DFT results

crystal & system & functional & remark & product-state length of the new Ge-F bond [Å] & product-state length of the new Si-H bond [Å] \\
\hline
Si$_{0.5}$Ge$_{0.5}$(100)-(2×1), with one H on each dimer atom & etch step (*Si)2(*SiH)GeF + HF(g) + H2O(g) → (*Si)(*SiH)GeF2 + *SiH + H2O(g) (HF breaking the Ge-Si back bond, with H2O as the proton's relay), at a site where one Ge atom starts bonded to F at 1.76, Si at 2.40, Si at 2.41, Si at 2.45 Å, 1.22 nm² cell & r2SCAN+rVV10 & one random arrangement of the alloy; other bonds change too & 1.74 & 1.49 \\